Simulation summary

Ba$_{4}$AuGa in P4/mmm, tetragonal, (001) surface, Ba termination above Au by r²SCAN+rVV10 -> electron work function 2.89 eV
FeCo3 in P4/mmm, (110) surface, ending in FeCo3 over FeCo3 by r2SCAN -> mean in-plane tensile surface stress 2.3 N/m